First-principles data

Calculations on the step MoOF4* + H* → MoOF3* + HF* on Mo(110) with a preadsorbed H coverage of 10.7 nm⁻² (periodic surface cell of 1.12 square nanometres) with r2SCAN+rVV10//rev-vdW-DF2 (remark: the same calculation in rev-vdW-DF2 missed its lab check on clean surfaces' barriers; the barrier may be too high, as the path starts above the reactants' lowest state; the barrier may be too low, as DFT didn't follow the whole path) yield an activation barrier from the separately adsorbed reactants of 1.77 eV. Calculations on the surface reaction NH2* + O* → NH* + OH* on the Al-terminated Ni2Al3(10-11) surface with optB88-vdW//rev-vdW-DF2 (remark: the same calculation in rev-vdW-DF2 missed its lab check) yield an activation barrier from the separately adsorbed reactants of 1.18 eV. Calculations on the step in which adsorbed MoOCl4 and adsorbed SiI3 react to give adsorbed MoOCl3 and adsorbed SiClI3 on Si-terminated Mo5Si3(110) with r2SCAN+rVV10//rev-vdW-DF2 (remark: the same calculation in rev-vdW-DF2 missed its lab check; a much lower path may exist; the path's real top is probably higher; only an estimate, as no saddle converged) yield an activation barrier from the separately adsorbed reactants of 2.58 eV. Calculations on hydrogen abstraction from N2H4* by hfac* yielding NH2NH* and Hhfac* on the (100) face of rhodium (Hhfac: hexafluoroacetylacetone (enol), hfac: hexafluoroacetylacetonate) with RPBE//rev-vdW-DF2 (remark: a lower minimum lies just before the saddle) yield an activation barrier from the separately adsorbed reactants of 0.35 eV. Calculations on the reaction RuCp2* + H* → Ru(Cp)* + CpH* on Ru(10-15) precovered with 11.8 H per nm² (periodic surface cell of 1.69 square nanometres) with rev-vdW-DF2 (remark: this method missed its lab check on clean surfaces' barriers; an adsorbate's ring lies on the surface, and has nearly left its metal; the barrier may be far too high, as the path may not begin at the reactant's lowest pose; the barrier may be too low, as DFT didn't follow the whole path; DFT didn't follow the whole path) yield an activation barrier from the separately adsorbed reactants of 1.70 eV. Calculations on the reaction Ir(C2H4)2(acac)* + O* → Ir(C2H4)2* + CH3C(O)2CHC(CH3)O* on Ir(100) (acac: acetylacetonate) with rev-vdW-DF2 (remark: this method missed its lab check; the path may rise further; only an estimate, as no saddle converged) yield an activation barrier from the separately adsorbed reactants of 0.94 eV. Calculations on the reaction Ni(acac)* + H* → Ni* + Hacac* on Al-terminated NiAl(100) (Hacac: acetylacetone (enol), acac: acetylacetonate) with r2SCAN+rVV10//rev-vdW-DF2 (remark: the same calculation in rev-vdW-DF2 missed its lab check; the saddle is only one stage's, and another may be higher; DFT didn't follow the whole path; an earlier saddle may be higher) yield an activation barrier from the separately adsorbed reactants of 2.06 eV. Calculations on the reaction Si3H8* + Cl* -> SiH3SiH2SiH2* + HCl* on silicon-terminated Mo3Si(110) precovered with 8.9 Cl/nm² (periodic surface cell of 1.35 square nanometres) with optB88-vdW//rev-vdW-DF2 (remark: the same calculation in rev-vdW-DF2 missed its lab check on clean surfaces' barriers; the layer rearranges into a higher form than its reference, and a lower one may exist; the barrier may be too high, as the path starts above the reactants' lowest state) yield an activation barrier from the separately adsorbed reactants of 3.79 eV. Calculations on the reaction CH2CHCH* + O* → CH2CHC* + OH* on Pt(111) with rev-vdW-DF2 (remark: this method missed its lab check) yield an activation barrier from the separately adsorbed reactants of 1.35 eV. Calculations on the reaction Al(N(CH3)2)3* + CuI* → Al(N(CH3)2)3I* + Cu* on Al/Cu-terminated θ-CuAl2(101) with rev-vdW-DF2 (remark: this method missed its lab check; the path may rise further; only an estimate, as no saddle converged) yield an activation barrier from the separately adsorbed reactants of 1.20 eV. With r2SCAN+rVV10//rev-vdW-DF2, we obtain for the reaction Ti(CH3)Cl3* + H* → TiCl3* + CH4* on Al-terminated Al3Ti(110) precovered with 17.1 H per nm² (1.4 nm² cell) (remark: the same calculation in rev-vdW-DF2 missed its lab check on clean surfaces' barriers; the layer rearranges into a higher form than its reference, and a lower one may exist; the search may have missed a lower arrangement of the layer) an activation barrier from the separately adsorbed reactants of 0.28 eV. Calculations on the reaction CoCp2* + O* → Co(Cp)* + cyclo[CH(O)CHCHCHCH]* on Co(0001) with rev-vdW-DF2 (remark: this method missed its lab check; only an estimate, as no saddle converged) yield an activation barrier from the separately adsorbed reactants of 1.18 eV. Calculations on the reaction Cu(hfac)(cod)* + O* → Cu(hfac)* + cyclo[CH(O)CH2CH2CHCHCH2CH2CH]* on Cu(111) (cod: 1,5-cyclooctadiene, hfac: hexafluoroacetylacetonate) with rev-vdW-DF2 (remark: this method missed its lab check; the saddle is only one stage's, and another may be higher; the barrier may be far too high, as the path may not begin at the reactant's lowest pose; DFT didn't follow the whole path) yield an activation barrier from the separately adsorbed reactants of 1.18 eV. Calculations on the reaction NiHCl* + H* → NiCl* + H2* on the Ni(111) surface with r2SCAN+rVV10//rev-vdW-DF2 (remark: the same calculation in rev-vdW-DF2 missed its lab check) yield an activation barrier from the separately adsorbed reactants of 1.17 eV. Calculations on Hf(NH2)F4* + H* -> Hf(NH2)F3* + HF* on Hf/N-terminated HfN (100) with optB88-vdW//rev-vdW-DF2 (remark: the same calculation in rev-vdW-DF2 missed its lab check; a much lower path may exist; the path's real top is probably higher; probably too high; only an estimate, as no saddle converged; a reactant or product has no intact minimum) yield an activation barrier from the separately adsorbed reactants of 4.38 eV. Calculations on the reaction Zr(CH3CH(CH2)CH3)I3* + H* → ZrI3* + CH3CH(CH3)CH3* on Al-terminated D023-ZrAl3(110) with optB88-vdW//rev-vdW-DF2 (remark: the same calculation in rev-vdW-DF2 missed its lab check) yield an activation barrier from the separately adsorbed reactants of 0.70 eV.